Compound, Case, Functional, Remark, "ΔEB(Zn 1s, initial state) with respect to the pristine-film Zn average [eV]", "ΔEB(Zn 1s, initial state) with respect to the same site in the defect-free cell [eV]"
a-InGaZnO (In:Ga:Zn = 2:1:2), "Zn atom (bonded to 4 O; 3.52 Å from the defect) at an O vacancy holding one H (charge -1; as H on metal; the missing O was bonded to 2 In and 2 Zn; nearest metals In at 2.0 Å, Zn at 2.0 Å, In at 2.1 Å, Zn at 2.3 Å and Ga at 3.4 Å)", r2SCAN meta-GGA, "not checked against measurements; a learned potential made the glass; it may ionize in a larger cell; metals trap two of the electrons, and in HSE06 such forms are almost never as stable as charge +1; without the cell's charged background, about 0.2 eV higher per unit of positive charge; with the core hole its sign may differ", 0.04, -0.30
a-InGaZnO (In:Ga:Zn = 1:2:1), "Zn atom (neighbours O at 1.95, 1.99, 2.13 and 2.28 Å; H at 1.69 Å; nearest metal Ga at 2.79 Å; 1.69 Å from the defect) at interstitial H (charge -1; as H on metal; nearest metals Zn at 1.7 Å, Ga at 1.9 Å, Zn at 2.4 Å, Ga at 2.5 Å and In at 3.4 Å)", r2SCAN meta-GGA, "not checked against measurements; a learned potential made the glass; usually not the lowest form at this charge; without the cell's charged background, about 0.2 eV higher per unit of positive charge; with the core hole its sign may differ", 0.17, 0.23
a-InGaZnO (In:Ga:Zn = 1:1:4), "Zn atom (bonded to 5 O; 3.60 Å from the defect) at interstitial H (charge -1; as H on metal; nearest metals Zn at 1.6 Å, Ga at 2.2 Å, Ga at 2.6 Å, Ga at 3.0 Å and Zn at 3.1 Å)", r2SCAN meta-GGA, "not checked against measurements; a learned potential made the glass; usually not the lowest form at this charge; includes a lasting rearrangement of the glass; without the cell's charged background, about 0.2 eV higher per unit of positive charge; with the core hole its sign may differ", 0.01, 0.10
a-InGaZnO (In:Ga:Zn = 5:1:6), "Zn atom (bonded to 4 O; to 5 O without the defect; 3.08 Å from the defect) at an O vacancy holding two H (charge +2; as one H on metal and a hydroxyl; the missing O was bonded to 4 Zn; nearest metals Zn at 1.9 Å, Zn at 1.9 Å, Zn at 2.0 Å, Zn at 2.0 Å and Ga at 3.6 Å)", r2SCAN meta-GGA, "not checked against measurements; a learned potential made the glass; without the cell's charged background, about 0.2 eV higher per unit of positive charge; with the core hole its sign may differ", 0.42, 0.39
amorphous InZnO_x (In/Zn = 1/1), "Zn atom (bonded to 4 O; 3.78 Å from the defect) at an O vacancy (charge 0; the missing O was bonded to 1 In and 3 Zn; nearest metals In at 1.9 Å, Zn at 2.0 Å, Zn at 2.3 Å, Zn at 2.4 Å and In at 2.9 Å)", r2SCAN meta-GGA, not checked against measurements; a learned potential made the glass; it may ionize in a larger cell; with the core hole its sign may differ, -0.41, 0.01
a-InGaZnO (In:Ga:Zn = 4:1:1), "Zn atom (bonded to 4 O; 3.44 Å from the defect) at an O vacancy (charge 0; the missing O was bonded to 3 In; nearest metals In at 1.7 Å, In at 2.1 Å, In at 2.5 Å, In at 3.1 Å and In at 3.1 Å)", r2SCAN meta-GGA, not checked against measurements; a learned potential made the glass; it may ionize in a larger cell; with the core hole its sign may differ, 0.27, -0.02
amorphous GaZnO_x (Ga/Zn = 1/5), "Zn atom (bonded to 4 O; to 3 O without the defect; 2.50 Å from the defect) at interstitial H (charge -1; as a hydroxyl; nearest metals Zn at 2.5 Å, Zn at 2.5 Å, Zn at 2.6 Å, Zn at 2.6 Å and Zn at 2.9 Å)", r2SCAN meta-GGA, "not checked against measurements; a learned potential made the glass; it may ionize in a larger cell; metals trap two of the electrons, and in HSE06 such forms are almost never as stable as charge +1; includes a lasting rearrangement of the glass; without the cell's charged background, about 0.2 eV higher per unit of positive charge; with the core hole its sign may differ", -0.29, -0.94
a-InGaZnO (In:Ga:Zn = 1:1:2), "Zn atom (bonded to 4 O; 3.44 Å from the defect) at an O vacancy holding two H (charge 0; as two H on metals; the missing O was bonded to 2 In and 2 Zn; nearest metals Zn at 1.8 Å, In at 2.2 Å, In at 2.4 Å, Zn at 2.6 Å and Ga at 3.3 Å)", r2SCAN meta-GGA, not checked against measurements; a learned potential made the glass; with the core hole its sign may differ, 0.23, 0.03
amorphous In-Zn oxide (In:Zn = 1:2), "Zn atom (bonded to 4 O; to 3 O without the defect; 3.96 Å from the defect) at an O vacancy (charge 0; the missing O was bonded to 1 In and 3 Zn; nearest metals Zn at 1.7 Å, In at 2.4 Å, Zn at 2.4 Å, Zn at 2.7 Å and Zn at 3.0 Å)", r2SCAN meta-GGA, not checked against measurements; a learned potential made the glass; with the core hole its sign may differ, -0.19, -1.01
amorphous GaZnO_x (Ga/Zn = 1/2), "Zn atom (bonded to 4 O; to 5 O without the defect; 2.73 Å from the defect) at an O vacancy (charge +2; the missing O was bonded to 4 Zn; nearest metals Zn at 2.4 Å, Zn at 2.5 Å, Zn at 2.7 Å, Zn at 2.8 Å and Zn at 3.2 Å)", r2SCAN meta-GGA, "not checked against measurements; a learned potential made the glass; without the cell's charged background, about 0.2 eV higher per unit of positive charge; with the core hole its sign may differ", -0.15, 0.09
amorphous GaZnO_x (Ga/Zn = 1/1), "Zn atom (bonded to 4 O; 3.70 Å from the defect) at an O vacancy holding one H (charge -1; as H on metal; the missing O was bonded to 1 Ga and 2 Zn; nearest metals Ga at 1.7 Å, Zn at 2.0 Å, Zn at 2.3 Å, Zn at 2.8 Å and Ga at 3.6 Å)", r2SCAN meta-GGA, "not checked against measurements; a learned potential made the glass; it may ionize in a larger cell; metals trap two of the electrons; without the cell's charged background, about 0.2 eV higher per unit of positive charge; with the core hole its sign may differ", -0.13, 0.06
a-InGaZnO (In:Ga:Zn = 1:3:6), "Zn atom (bonded to 5 O; 3.45 Å from the defect) at an O vacancy holding one H (charge -1; as H on metal; the missing O was bonded to 1 In, 1 Ga and 2 Zn; nearest metals Zn at 1.5 Å, Ga at 1.7 Å, Zn at 2.0 Å, In at 2.6 Å and Ga at 3.5 Å)", r2SCAN meta-GGA, "not checked against measurements; a learned potential made the glass; metals trap two of the electrons, and in HSE06 such forms are almost never as stable as charge +1; without the cell's charged background, about 0.2 eV higher per unit of positive charge; with the core hole its sign may differ", 0.02, -0.08
a-InGaZnO (In:Ga:Zn = 5:1:3), "Zn atom (neighbours O at 1.99, 2.03, 2.04 and 2.21 Å; H at 1.66 Å; nearest metal In at 2.99 Å; 1.66 Å from the defect) at an O vacancy holding one H (charge -1; as H on metal; the missing O was bonded to 3 In and 1 Zn; nearest metals In at 1.6 Å, In at 2.0 Å, Zn at 2.1 Å, In at 2.7 Å and In at 3.4 Å)", r2SCAN meta-GGA, "not checked against measurements; a learned potential made the glass; it may ionize in a larger cell; metals trap two of the electrons, and in HSE06 such forms are almost never as stable as charge +1; without the cell's charged background, about 0.2 eV higher per unit of positive charge; with the core hole its sign may differ", 0.02, 0.13
amorphous InZnO_x (In/Zn = 1/5), "Zn atom (bonded to 3 O and 1 H; to 4 O without the defect; 1.69 Å from the defect) at an O vacancy holding two H (charge +2; as one H on metal and a hydroxyl; the missing O was bonded to 4 Zn; nearest metals Zn at 1.9 Å, Zn at 2.0 Å, Zn at 2.2 Å, Zn at 2.4 Å and Zn at 2.7 Å)", r2SCAN meta-GGA, "not checked against measurements; a learned potential made the glass; without the cell's charged background, about 0.2 eV higher per unit of positive charge; with the core hole its sign may differ", 0.57, 0.73
a-InGaZnO (In:Ga:Zn = 1:3:2), "Zn atom (bonded to 4 O; 2.85 Å from the defect) at an O vacancy holding two H (charge +2; as one H on metal and a hydroxyl; the missing O was bonded to 1 Ga and 3 Zn; nearest metals Zn at 1.8 Å, Zn at 1.9 Å, Ga at 2.2 Å, Zn at 2.9 Å and Ga at 3.3 Å)", r2SCAN meta-GGA, "not checked against measurements; a learned potential made the glass; without the cell's charged background, about 0.2 eV higher per unit of positive charge; with the core hole its sign may differ", 0.59, 0.62
amorphous InGaZnO4 (cooled at 3 K/ps), "Zn atom (bonded to 4 O; 3.30 Å from the defect) at an O vacancy with one H 3.4 Å away (charge -1; as H on metal; the missing O was bonded to 2 Ga and 2 Zn; the metals nearest to the vacant site are Zn at 1.3 Å, Zn at 1.6 Å, Ga at 2.3 Å, In at 2.8 Å and Ga at 3.2 Å)", r2SCAN meta-GGA, "not checked against measurements; a learned potential made the glass; it may ionize in a larger cell; metals trap two of the electrons, and in HSE06 such forms are almost never as stable as charge +1; without the cell's charged background, about 0.2 eV higher per unit of positive charge; with the core hole its sign may differ", -0.31, -0.62
amorphous In-Zn oxide (In:Zn = 1:3), "Zn atom (bonded to 4 O; 3.81 Å from the defect) at interstitial H (charge -1; as a hydroxyl; nearest metals In at 2.6 Å, Zn at 2.7 Å, In at 2.7 Å, Zn at 2.9 Å and Zn at 2.9 Å)", r2SCAN meta-GGA, "not checked against measurements; a learned potential made the glass; it may ionize in a larger cell; metals trap two of the electrons, and in HSE06 such forms are almost never as stable as charge +1; includes a lasting rearrangement of the glass; without the cell's charged background, about 0.2 eV higher per unit of positive charge; with the core hole its sign may differ", 0.11, -0.27
a-InGaZnO (In:Ga:Zn = 2:1:3), "Zn atom (bonded to 4 O; 3.85 Å from the defect) at an O vacancy holding two H (charge +2; as one H on metal and a hydroxyl; the missing O was bonded to 1 Ga and 3 Zn; nearest metals Zn at 1.9 Å, Zn at 2.0 Å, Zn at 2.3 Å, Ga at 3.1 Å and Zn at 3.4 Å)", r2SCAN meta-GGA, "not checked against measurements; a learned potential made the glass; without the cell's charged background, about 0.2 eV higher per unit of positive charge; with the core hole its sign may differ", 0.03, -0.15
amorphous GaZnO_x (Ga/Zn = 5/1), "Zn atom (bonded to 4 O; 3.69 Å from the defect) at an O vacancy (charge +2; the missing O was bonded to 2 Ga and 1 Zn; nearest metals Ga at 2.0 Å, Ga at 2.1 Å, Zn at 2.5 Å, Ga at 3.6 Å and Zn at 3.7 Å)", r2SCAN meta-GGA, "not checked against measurements; a learned potential made the glass; without the cell's charged background, about 0.2 eV higher per unit of positive charge; with the core hole its sign may differ", 0.12, 0.52
amorphous GaZnO_x (Ga/Zn = 2/1), "Zn atom (neighbours O at 1.95, 1.99, 2.01 and 2.02 Å; nearest metal Zn at 2.94 Å; 2.43 Å from the defect) at interstitial H (charge +1; as a hydroxyl; nearest metals Ga at 2.4 Å, Zn at 2.4 Å, Ga at 2.6 Å, Ga at 3.1 Å and Ga at 3.3 Å)", r2SCAN meta-GGA, "not checked against measurements; a learned potential made the glass; without the cell's charged background, about 0.2 eV higher per unit of positive charge; with the core hole its sign may differ", 0.70, 0.40
amorphous In-Ga-Zn oxide (In:Ga:Zn = 3:1:2), "Zn atom (bonded to 4 O; 3.17 Å from the defect) at an O vacancy holding one H (charge -1; as H on metal; the missing O was bonded to 1 In and 2 Zn; nearest metals Zn at 1.8 Å, Zn at 2.0 Å, In at 2.1 Å, In at 3.3 Å and Ga at 3.4 Å)", r2SCAN meta-GGA, "not checked against measurements; a learned potential made the glass; it may ionize in a larger cell; metals trap two of the electrons, and in HSE06 such forms are almost never as stable as charge +1; without the cell's charged background, about 0.2 eV higher per unit of positive charge; with the core hole its sign may differ", 0.07, 0.03
a-InGaZnO (In:Ga:Zn = 3:1:1), "Zn atom (bonded to 4 O; 2.70 Å from the defect) at interstitial H (charge -1; as H on metal; nearest metals In at 1.9 Å, In at 2.0 Å, Zn at 2.7 Å, Ga at 2.9 Å and In at 3.4 Å)", r2SCAN meta-GGA, "not checked against measurements; a learned potential made the glass; usually not the lowest form at this charge; without the cell's charged background, about 0.2 eV higher per unit of positive charge; with the core hole its sign may differ", -0.42, 0.06
amorphous InZnO_x (In/Zn = 2/1), "Zn atom (bonded to 4 O; 3.88 Å from the defect) at interstitial H (charge -1; as H on metal; nearest metals In at 1.9 Å, In at 2.0 Å, In at 2.2 Å, In at 3.0 Å and Zn at 3.3 Å)", r2SCAN meta-GGA, "not checked against measurements; a learned potential made the glass; usually not the lowest form at this charge; includes a lasting rearrangement of the glass; without the cell's charged background, about 0.2 eV higher per unit of positive charge; with the core hole its sign may differ", 0.29, 0.01
amorphous In-Ga-Zn oxide (In:Ga:Zn = 2:3:1), "Zn atom (bonded to 4 O; 2.79 Å from the defect) at an O vacancy holding one H (charge -1; as H on metal; the missing O was bonded to 1 In and 2 Ga; nearest metals In at 1.8 Å, Ga at 1.8 Å, Ga at 2.4 Å, Zn at 2.8 Å and In at 2.9 Å)", r2SCAN meta-GGA, "not checked against measurements; a learned potential made the glass; metals trap two of the electrons, and in HSE06 such forms are almost never as stable as charge +1; without the cell's charged background, about 0.2 eV higher per unit of positive charge; with the core hole its sign may differ", 0.26, 0.12
a-InGaZnO (In:Ga:Zn = 3:2:1), "Zn atom (bonded to 4 O; 3.03 Å from the defect) at interstitial H (charge -1; as H on metal; nearest metals In at 1.8 Å, In at 1.9 Å, Zn at 3.0 Å, In at 3.2 Å and Ga at 3.2 Å)", r2SCAN meta-GGA, "not checked against measurements; a learned potential made the glass; usually not the lowest form at this charge; includes a lasting rearrangement of the glass; without the cell's charged background, about 0.2 eV higher per unit of positive charge; with the core hole its sign may differ", 0.09, -0.05
amorphous In-Ga-Zn oxide (In:Ga:Zn = 10:1:1), "Zn atom (bonded to 4 O; 3.95 Å from the defect) at interstitial H (charge -1; as H on metal; nearest metals In at 1.8 Å, In at 2.8 Å, Zn at 2.9 Å, Ga at 3.2 Å and In at 3.2 Å)", r2SCAN meta-GGA, "not checked against measurements; a learned potential made the glass; usually not the lowest form at this charge; includes a lasting rearrangement of the glass; without the cell's charged background, about 0.2 eV higher per unit of positive charge; with the core hole its sign may differ", -0.09, -0.02